Computed values

When the Al0.8Sm0.2O1.5/GaN insulator-semiconductor interface is calculated with r2SCAN with hybrid band edges (remark: a learned potential made the glass; this method failed a lab check: barrier for electrons; 4f levels left out), the conduction band discontinuity (Al0.8Sm0.2O1.5 relative to GaN) is 2.218 eV. When a cubic CdS(110)/cubic InAs(110) junction, lattice match 2 is calculated with hybrid DFT (HSE06) (remark: this method missed its lab check), the band offset VBM(CdS) − VBM(InAs) is -1.45 eV and the band offset CBM(CdS) − CBM(InAs) is 0.37 eV. When a cubic PdGa(110)/rhombohedral GeTe(11-20) junction is calculated with r2SCAN+rVV10 (remark: this method failed a lab check: work of separation), the ideal work of separation (W_sep) is 1.56 J m⁻². When the Ga0.625Al0.375Sb/AlSb heterojunction on a (001) InAs substrate is calculated with HSE06 + SOC, the band offset CBM(AlSb) − CBM(Al0.375Ga0.625Sb) is 0.069 eV, the band offset VBM(Al0.375Ga0.625Sb) − VBM(AlSb) is 0.286 eV, the calculated band gap E_g of Ga0.625Al0.375Sb is 1.064 eV and the calculated band gap E_g of AlSb is 1.419 eV.